DFT results

Formula  Symmetry  Case  Theory  Remark  Overall reaction energy per removed atom [eV]
GaF3(01-12) at its fivefold site  -  reaction Ga* + 3 F* + Hhfac(g) → Ga vacancy + GaF2(hfac)(g) + HF(g) at a top Ga atom (originally bonded to 5 F), 2.01 nm² cell  ωB97M-V//r2SCAN+rVV10  r2SCAN+rVV10 missed its lab check on which materials etch  3.71
crystalline AlF3  R-3c  etch reaction AlF3(s) + 2 HNMe2(g) → AlF(NMe2)2(g) + 2 HF(g)  rev-vdW-DF2//r2SCAN+rVV10  only r2SCAN+rVV10 has a lab check's verdict  4.74
crystalline InF3  R-3c  etch reaction InF3(s) + 3 HCOOH(g) → In(HCOO)3(g) + 3 HF(g)  rev-vdW-DF2//r2SCAN+rVV10  only r2SCAN+rVV10 has a lab check's verdict  1.65
δ-ZnCl2(100) surface  -  reaction Zn* + 2 Cl* + 2 CO(g) → Zn vacancy + ZnCl2(CO)2(g) at a top Zn atom (originally bonded to 4 Cl), A = 1.82 nm² per surface cell  RPBE//r2SCAN+rVV10  not checked against measurements  1.15
crystalline LaF3  P-3c1  etch reaction LaF3(s) + 3 HCOOH(g) → La(HCOO)3(g) + 3 HF(g)  ωB97M-V//r2SCAN+rVV10  only r2SCAN+rVV10 has a lab check's verdict  4.41
fluorinated monoclinic HfO2(-111), with 18.3 F per nm²  -  reaction Hf* + 4 F* + 2 SiCl4(g) → Hf vacancy + HfF2Cl2(g) + 2 SiFCl3(g) at a top Hf atom (originally bonded to already come out onto the surface, 6.3 Å from its site, and has 6 F), in a rebuilt form of the surface, 1.31 nm² cell  HSE06-D3(BJ)//r2SCAN+rVV10  r2SCAN+rVV10 missed its lab check on which materials etch; the surface has many rebuilt forms, and lower ones may exist; the surface is metastable, as it has a lower form  2.02
HfF4 (100) with one HfF4 unit added  -  reaction Hf* + 4 F* + SiH4(g) → HfHF3(g) + SiH3F(g) at the added Hf atom (originally bonded to 6 F), A = 1.52 nm² per surface cell  r2SCAN+rVV10  this method missed its lab check on which materials etch  3.12
clean MgO(100) surface  -  reaction Mg* + 2 HCl(g) + NH3(g) → Mg vacancy holding 2 H + MgCl2(NH3)(g) at a top Mg atom (originally bonded to 5 O), A = 1.41 nm² per surface cell  HSE06-D3(BJ)//r2SCAN+rVV10  not checked against measurements  -0.01
a-Al2O3 with 7.2 F/nm²  -  reaction Al* + 3 F* + 3 Sn(acac)2(g) → Al vacancy + Al(acac)3(g) + 3 SnF(acac)(g) at a top Al atom (originally bonded to 2 O and 2 F), A = 1.11 nm² per surface cell  rev-vdW-DF2//r2SCAN+rVV10  r2SCAN+rVV10 missed its lab check on which materials etch; one patch of a glass that a learned potential made; the surface is metastable, as it has a lower form  1.07
surface-fluorinated rutile-type SnO2(110) with an areal F density of 9.3 nm⁻²  -  reaction Sn* + 4 F* + 2 Hacac(g) → Sn vacancy + SnF2(acac)2(g) + 2 HF(g) at a top Sn atom (originally bonded to 5 O and 1 F), A = 1.29 nm² per surface cell  RPBE//r2SCAN+rVV10  r2SCAN+rVV10 missed its lab check on which materials etch; sensitive to the slab's thickness  2.42
NiCl2 (10-14) surface  -  reaction Ni* + 2 Cl* + CF3COOH(g) → Ni vacancy + NiCl(CF3COO)(g) + HCl(g) at a top Ni atom (originally bonded to 5 Cl), A = 1.44 nm² per surface cell  RPBE//r2SCAN+rVV10  r2SCAN+rVV10 missed its lab check on which materials etch  1.89
crystalline SnF4  I4/mmm  etch reaction SnF4(s) + 3 HCl(g) → SnFCl3(g) + 3 HF(g)  RPBE//r2SCAN+rVV10  only r2SCAN+rVV10 has a lab check's verdict  -0.77
surface-chlorinated monoclinic HfO2(-111) (Cl coverage: 9.2 atoms/nm²)  -  reaction Hf* + 4 Cl* + en(g) → Hf vacancy + HfCl4(en)(g) (en = ethylenediamine) at a top Hf atom (originally bonded to 4 O and 3 Cl), A = 1.31 nm² per surface cell  RPBE//r2SCAN+rVV10  not checked against measurements; includes the strain of a crowded layer; may include a rearrangement of the surface  -3.64
crystalline Ir  Fm-3m  etch reaction Ir(s) + 2 Hhfac(g) → Ir(hfac)2(g) + H2(g)  r2SCAN+rVV10  -  2.51
crystalline HfF4  C2/c  etch reaction HfF4(s) + 3 Hacac(g) → HfF(acac)3(g) + 3 HF(g)  RPBE//r2SCAN+rVV10  only r2SCAN+rVV10 has a lab check's verdict  1.46
fluorinated anatase TiO2 (101) slab with 10.3 F atoms per square nanometre  -  reaction Ti* + 4 F* + CH4(g) → Ti vacancy + TiF3(CH3)(g) + HF(g) at a top Ti atom (originally bonded to 4 O and 2 F), A = 1.16 nm² per surface cell  r2SCAN+rVV10  this method missed its lab check on which materials etch  5.70
bulk ZrF4  C2/c  etch reaction ZrF4(s) + 2 NH3(g) → ZrF2(NH2)2(g) + 2 HF(g)  RPBE//r2SCAN+rVV10  only r2SCAN+rVV10 has a lab check's verdict  2.92
CuCl2 (001) surface  -  reaction Cu* + 2 Cl* + Hhfac(g) → Cu vacancy + CuCl(hfac)(g) + HCl(g) at a top Cu atom (originally bonded to 4 Cl), A = 1.67 nm² per surface cell  HSE06-D3(BJ)//r2SCAN+rVV10  r2SCAN+rVV10 missed its lab check on which materials etch; a lower magnetic state may exist; its electronic state is in doubt  3.36
bulk CaO  Fm-3m  etch reaction CaO(s) + 2 Hacac(g) → Ca(acac)2(g) + H2O(g)  ωB97M-V//r2SCAN+rVV10  only r2SCAN+rVV10 has a lab check's verdict  0.16
crystalline CoCl2  R-3m  etch reaction CoCl2(s) + 2 CO(g) → CoCl2(CO)2(g)  ωB97M-V//r2SCAN+rVV10  only r2SCAN+rVV10 has a lab check's verdict; another spin state is close in energy  1.57
fluorinated wurtzite ZnO(10-10), with 11.9 F per nm²  -  reaction Zn* + 2 F* + SiCl4(g) → Zn vacancy + ZnFCl(g) + SiFCl3(g) at a top Zn atom (originally bonded to 4 F and 1 O), 1.34 nm² cell  RPBE//r2SCAN+rVV10  r2SCAN+rVV10 missed its lab check on which materials etch; the surface is metastable, as it has a lower form  0.32
MgCl2(10-14)  -  reaction Mg* + 2 Cl* + 2 CH3OH(g) → Mg vacancy + Mg(OCH3)2(g) + 2 HCl(g) at a top Mg atom (originally bonded to 5 Cl), 1.56 nm² cell  rev-vdW-DF2//r2SCAN+rVV10  r2SCAN+rVV10 missed its lab check on which materials etch  4.69
(111)-oriented bixbyite In2O3 with a clean surface  -  reaction In* + 3 HCl(g) + DME(g) → In vacancy holding 3 H + InCl3(DME)(g) (DME = 1,2-dimethoxyethane) at a top In atom (originally bonded to 5 O), A = 1.78 nm² per surface cell  ωB97M-V//r2SCAN+rVV10  not checked against measurements; the last uptake includes an O atom's return to its site  -2.64
fluorinated β-Ga2O3(010) with 11.6×10¹⁴ F/cm²  -  reaction Ga* + 3 F* + C2H6(g) → Ga vacancy + GaF2(C2H5)(g) + HF(g) at a top Ga atom (originally bonded to 3 F and 2 O), A = 1.37 nm² per surface cell  ωB97M-V//r2SCAN+rVV10  r2SCAN+rVV10 missed its lab check on which materials etch; the surface is metastable, as it has a lower form  5.44